Calculated properties

BiScO₃ (bismuth scandium oxide) (space group R3c), at 5 GPa by r²SCAN -> softest optical mode frequency at q = 0 (negative if unstable) 80.11 1/cm, average electronic part of the relative permittivity 5.664, n∞ (orientational average) 2.380, birefringence (ne − no) -0.072
Ta2WRu (space group P4/mmm), -3% uniaxial strain along [110] by PET-OMat-S (machine-learned potential) -> E_strain 13.37 meV per atom, axial stress under uniaxial loading (tensile positive) -8.660 GPa
InGa₂N₃ (space group C222) by GFN1-xTB (tight binding) -> volume 14.1 Å^3/atom
Lu4PN3 (space group Pm-3m) by PET-MAD-S 1.6 (machine-learned potential) -> shear modulus (VRH average) 127.2 GPa, Hill Young's modulus EH 293.2 GPa, single-crystal elastic constant C11 333.0 GPa, single-crystal elastic constant C12 44.67 GPa, single-crystal elastic constant C44 117.0 GPa, Poisson's ratio (Voigt–Reuss–Hill average) 0.153
Fe₆Co₅Ni (space group Cmmm), +0.5% biaxial strain in the (001) plane by r²SCAN -> magnetic moment 2.34 μB per atom
HfIr₂NiSi₄ (space group Pm), -1.6% biaxial strain in the (010) plane by MS2 -> calculated E_gap 0.00 eV
Ba₂AsTaO₆ (space group Fm-3m) by LDA (remark: doubtful) -> softest optical mode frequency at q = 0 (negative if unstable) -124.5 1/cm
MnPd2Ni (space group Pmm2), +1.8% shear strain between [100] and [010] by PBEsol -> magnetic moment 1.16 μB per atom